DFT results

formula, space group, case, functional, remark, result, observed
Al4CaS7, Pmn21, "F_S, 4b lattice site, (x, y, z) = (0.12, 0.31, 0.31), growth limit where this defect forms most easily", r2SCAN with HSE06 band edges, -, energy of defect formation with the Fermi level at the gap centre 0.63 eV, -
CoZnSr3O6, C2/c, "(001) slab, outermost layer Sr, subsurface O, from the bulk band edges", HSE06, -, electron affinity χ 2.11 eV, -
chalcostibite CuSbS2, Pnma, "(010) surface, ending in CuSbS2 over CuSbS2, from the bulk band edges", r2SCAN+rVV10, -, ionization energy 5.12 eV, "CuSbS2 (Pnma): ionisation energy = 4.98 eV (surface cleaned in vacuo, no thermal treatment, Sb- and S-rich surface, XPS)"
PtTeSe4, C2/m, "Al on Te's site, in the growth that favours it most", r2SCAN+rVV10 with HSE06 band edges, "Its formation energy is below zero at every Fermi level, so either the crystal takes up this defect in bulk, or a competing phase that would limit it isn't listed", "E_f(q = 0, EF = E_VBM) -0.20 eV; E_f(q = -1, EF = E_VBM) -0.20 eV", -
TaAlSr4O8, Cmmm, "V_Ta⁰, under tantalum-rich conditions", r2SCAN, -, formation energy of the unrelaxed defect 18.65 eV; Δμ_tot 1 Bohr magnetons, -
chalcopyrite cadmium germanium arsenide, -, -, r2SCAN+rVV10 with HSE06 band edges, -, p-type doping limit above the VBM -0.32 eV; EC − EF at the n-type dopability limit -0.51 eV, -
Ag3K3As2, R-3m, Mn_Ag, r2SCAN+rVV10 with HSE06 band edges, -, number of unpaired electrons (q = +1) 5; number of unpaired electrons (q = 0) 4, -
Ag2BeSnTe4, I-42m, "(001) surface, ending in half a plane of Ag over 2 Te", r2SCAN+rVV10, -, isotropic surface stress f (tensile positive) -0.2 N/m, -
BN, F-43m, vacancy of B next to interstitial H, PBE0, -, Eb for V_B⁰ + H_i¹⁺ → (V_B-H_i)¹⁺ (energy released on pairing) 3.62 eV; Eb for V_B¹⁻ + H_i¹⁺ → (V_B-H_i)⁰ (energy released on pairing) 5.50 eV; Eb for V_B²⁻ + H_i¹⁺ → (V_B-H_i)¹⁻ (energy released on pairing) 6.46 eV, -
wurtz-stannite MgCu2SiSe4, -, "(110) slab, outermost layer MgSe, subsurface CuSe", r2SCAN, -, isotropic surface stress f (tensile positive) -0.3 N/m, -
GaTeCl, Pnnm, Te_i, HSE06, further charges may be stable, ε(3+/4+) − Ev 0.18 eV; Ec − ε(3+/4+) 2.85 eV; ε(2+/3+) − Ev 0.21 eV; Ec − ε(2+/3+) 2.81 eV; ε(0/2+) − Ev 0.90 eV; Ec − ε(0/2+) 2.13 eV, -
CuSeO4·5H2O, P-1, "(01-1) slab, outermost layer O (out of O2H), subsurface H, OH, OH (out of O2H) and OH", r2SCAN+rVV10, -, calculated band gap at the surface 1.62 eV, -
γ-pentaniobium trisilicide, -, "(0001) slab, outermost layer Nb3Si3, subsurface 2 Nb", r2SCAN, -, work function 4.49 eV, -
Ag2CuN4O12, P-1, -, r2SCAN, -, E_f -0.34 eV atom⁻¹, -
ordered Mg0.2Zn0.8S, P3m1, "(10-10) slab, outermost layer Zn5S5, subsurface Mg2Zn3S5, from the bulk band edges", r2SCAN, -, ionization energy 6.50 eV, -
BiPd6La, P4/mmm, "(100) slab, outermost layer 4 Pd, subsurface LaPd2Bi", r2SCAN, -, work function 4.71 eV, -